[DFT (PBE)] L10 MnGa (space group P4/mmm), (110) surface, 3.8 Å film: net magnetization = 1.71 Bohr magnetons per atom
[DFT (PBEsol)] F6 K2 Rh1, film with its surfaces parallel to the (10-10) planes, ~10 Å thick, outermost K replaced by Rb: net magnetization = 0.11 Bohr magnetons per atom
[RPBE] Al1 Fe1, film with its surfaces parallel to the (110) planes, ~8 Å thick, outermost Al replaced by Rh: net magnetization = 1.47 Bohr magnetons per atom
[DFT (PBEsol)] L10 CoNi, (110) slab, d_slab = 6.9 Å: net magnetization = 1.19 Bohr magnetons per atom
[DFT (PBE)] Co1 Cu2 (space group I4/mmm), (100) slab, d_slab = 4.9 Å: net magnetization = 0.58 Bohr magnetons per atom
[DFT (PBEsol)] Co3 Fe3 Ge4 Li1 (space group R3m): net magnetization = 0.53 Bohr magnetons per atom
[DFT (PBEsol)] Ag1 Co1, film with its surfaces parallel to the (11-20) planes, roughly 8 angstroms thick: net magnetization = 0.83 Bohr magnetons per atom
[DFT (PBE)] Fe, film with its surfaces parallel to the (001) planes, ~10 Å thick, outermost Fe replaced by Co: net magnetization = 2.26 Bohr magnetons per atom
[BLYP] Co1 Fe2 Ni1 (space group P4/mmm), (110) slab, d_slab = 4.0 Å (remark: doubtful: the cells may differ in a second way, such as a distortion that only some of them made, so their differences needn't come from the stated change): net magnetization = 2.01 Bohr magnetons per atom
[DFT (PBEsol)] O5 Ti3, film with its surfaces parallel to the (001) planes, roughly 10 angstroms thick: net magnetization = 0.00 Bohr magnetons per atom
[DFT (PBE)] gupeiite (Fe3Si), (110) slab, d_slab = 4.0 Å: net magnetization = 1.69 Bohr magnetons per atom
[WC] Fe3 Ni2 (space group C2/m), (001) slab, d_slab = 16.5 Å: net magnetization = 1.88 Bohr magnetons per atom
[DFT (PBEsol)] Al1 Dy1 O3 (space group R-3c): net magnetization = 1.00 Bohr magnetons per atom
[DFT (r2SCAN)] Co3 Fe1 (space group Pm-3m), (111) slab, d_slab = 8.0 Å: net magnetization = 2.03 Bohr magnetons per atom
[HSEsol] Nb3 O8 V1 (space group Immm): net magnetization = 0.33 Bohr magnetons per atom
[DFT (LDA)] C1 Co2 (space group Pnnm), (100) slab, d_slab = 6.5 Å: net magnetization = 0.25 Bohr magnetons per atom
[SCAN] O4 V1 W1 (space group Pmn2_1): net magnetization = 0.35 Bohr magnetons per atom
[DFT (PBE)] Nb1 S6 Sn1 V1 (space group Cm), two-dimensional crystal, 1L: net magnetization = 0.14 Bohr magnetons per atom
[DFT (r2SCAN)] Co1 Cu1 (space group P2/m): net magnetization = 0.89 Bohr magnetons per atom
[DFT (PBE)] Mn2AlSb, (100) film, about 10 Å thick (on the ordered crystal's own axes): net magnetization = 1.30 Bohr magnetons per atom
[PBE+rVV10L+U] Br1 Cr1 S1 (space group Pmmn), two-dimensional crystal, 2-layer stack: net magnetization = 1.00 Bohr magnetons per atom
[DFT (LDA)] Mn1 Ni1 P1 (space group Pnma), (010) slab, d_slab = 6.9 Å: net magnetization = 1.11 Bohr magnetons per atom
[BLYP] V3IrO8 (space group P2/m): net magnetization = 0.18 Bohr magnetons per atom
[DFT (PBE)] CoRh2Ir (space group Pmm2): net magnetization = 0.71 Bohr magnetons per atom
[DFT (LDA)] Hf1 O4 V1, film with its surfaces parallel to the (010) planes, approximately 13 Å in thickness, {110}-oriented in the parent tetragonal frame, sulfur in place of the outermost oxygen: net magnetization = 0.16 Bohr magnetons per atom
[hybrid DFT (HSE06)] Cd1 Ir1 O6 Sr3 (space group R-3c): net magnetization = 0.09 Bohr magnetons per atom
[DFT (PBEsol)] L12 VPt3, (111) slab, d_slab = 13.6 Å: net magnetization = 0.25 Bohr magnetons per atom
[DFT (LDA)] Fe2 Si1 (space group I4/mmm), (001) slab, d_slab = 13.2 Å: net magnetization = 0.94 Bohr magnetons per atom
[DFT (LDA)] Co1 Ge1 Ti1 (space group P31m): net magnetization = 0.00 Bohr magnetons per atom
[DFT (PBEsol)] Co2AgCu2 (space group C2/m), (001) surface, 4.3 Å film: net magnetization = 0.81 Bohr magnetons per atom
[DFT (PBEsol)] Fe2 Ni1 (space group I4/mmm), (110) slab, d_slab = 5.2 Å: net magnetization = 2.06 Bohr magnetons per atom
[DFT (PBEsol)] Co (space group Fm-3m), (111) surface, 12.0 Å film: net magnetization = 1.64 Bohr magnetons per atom